formula	symmetry	case	method	remark	isotropic ¹⁸⁷Re hyperfine coupling a [MHz]	axial ¹⁸⁷Re hyperfine coupling b (A∥ = a + 2b) [MHz]
diamond cubic Si	Fd-3m	Re_{i} defect, charge -1, spin 1, about Td symmetry, nucleus: Re with 10 Si at 2.46 to 2.71 Å, part of the defect and with the most spin	DD-PBE0 on HSE06 geometries	transition-metal guests' couplings missed their lab check; sensitive to the k-mesh; the orbital term is left out, and may be large	-31.1	0.00